Computed values

Ca₄N₂Se in No. 63
functional: r2SCAN
theoretical width of the largest electronic gap close to EF: 1.217 eV
theoretical energy separation between the highest filled and lowest empty states: 1.217 eV

Ta₃NbV in No. 12
functional: PET-OMat-S (machine-learned potential)
bulk elastic modulus: 176 GPa

Ti₂As in No. 139
functional: HSE06
theoretical E_gap: 0.0 eV

RuCo₂Ag(112̄0) in No. 156, film thickness 3.9 Å
functional: r2SCAN
DOS within ~0.2 eV of EF: 0.731 states/eV per atom
spin polarisation in the vicinity of the Fermi level: -49.10 %
highest spin magnetic moment among all atomic sites: 2.193 μB

Sn₂HgBi₂ in No. 2
functional: MACE-MPA-0 (machine-learned potential)
remark: doubtful: it relaxed to a cell whose proportions differ from the given one's by over 8%
mean atomic volume: 30 Å³/atom

SrNiSi2 in R-3m, (10-10) surface, 6.7 Å film
functional: r2SCAN
remark: doubtful
DOS within ~0.2 eV of EF: 0.514 states/eV per atom

Ta₄Mo(101) in No. 139, film thickness 9.5 Å
functional: HSEsol
theoretical E_gap: 0.0 eV

LaPt₄Zn in No. 65
functional: r2SCAN
DOS within ~0.4 eV of EF: 0.395 states/eV per atom

Nb₂CN in No. 187, neutral C vacancy defect (site 2 of 2), 48-atom supercell, referenced to the pure elements
functional: r²SCAN+SOC
remark: doubtful: it includes the strain energy of another functional's geometry
E_form: 0.8 eV

Sc4PtIn3 in P4/mmm
functional: MACE-MPA-0 (machine-learned potential)
remark: without LO-TO splitting
maximum zone-center phonon frequency (no LO-TO splitting): 210 cm⁻¹

ZrNi₂Cu in No. 139
functional: LDA
remark: doubtful: it includes the strain energy of another functional's geometry
enthalpy of formation: -0.3 eV atom⁻¹

Ba₃CaAu in No. 166, substitutional Hf on the Ca site, substitution level 1/7
functional: HSE06
DOS within ~0.4 eV of EF: 1.175 states/eV per atom

Ga3Al5N4P4 in Pm, Hg substituting for Ga (next to 3 N and 1 P), 1 in 6
functional: HSE06
theoretical energy separation between the highest filled and lowest empty states: 0.000 eV

MgCd2SSe2 in P3m1, Te substituting for Se (next to 3 Cd and 3 Mg), 1 in 18
functional: SG4
theoretical energy separation between the highest filled and lowest empty states: 0.131 eV

Ba₂Ti₃Se₈(110) in No. 12, film thickness 13.2 Å
functional: HSE06
valence band maximum below the vacuum level: 5.0 eV

Ga₅NPAs₃ in No. 8, neutral Ga vacancy defect (site 2 of 5), 30-atom supercell, referenced to the pure elements
functional: PET-OMat-S (machine-learned potential)
E_form: 3.2 eV

ordered GaAs₀.₈Sb₀.₂ in No. 82
functional: vdW-DF2
theoretical E_gap: 0.0 eV

Sc₅ZrSb₆(010) in No. 12, film thickness 18.4 Å
functional: LDA
DOS within ~0.2 eV of EF: 0.359 states/eV per atom

CuZnBi in F-43m, Te substituting for Bi, 25% Te
functional: MS2
remark: doubtful
DOS within ~0.4 eV of EF: 0.277 states/eV per atom

GaAl5P3Sb3 in Pmm2, Ge substituting for P (site 2 of 2), 1 in 6
functional: PBEsol
substitution energy E_sub: 1.6 eV

Nb2TiC3 in C2/m, O substituting for C (site 1 of 2), 1 in 18
functional: optPBE-vdW
remark: doubtful: it includes the strain energy of another functional's geometry
substitution energy E_sub: -3.5 eV

Ba₅Ag in No. 123, substitutional Mg on the Ag site, substitution level 1/4
functional: PBEsol
substitution energy E_sub: 0.4 eV

CuAlSeTe in No. 9
functional: PET-OMat-S (machine-learned potential)
bulk elastic modulus: 56 GPa

Ba₂AuAs in No. 225
functional: r²SCAN+D4
mean atomic volume: 31 Å³/atom